orthorhombic Mn6CrTi5 in Immm, +3% [010] uniaxial strain, lateral dimensions fixed; PBEsol; theoretical Eg: 0.00 eV
InGa3PSb3 in Pmm2; PBEsol; average volume per atom: 27.5 A^3/atom